Computed values

Ba2CaPt7B2 [C2/m], neutral Ca-on-Pt antisite (13-fold site), 36-atom cell, from the pure elements by DFT (PBEsol) -> formation energy E_f 1.97 eV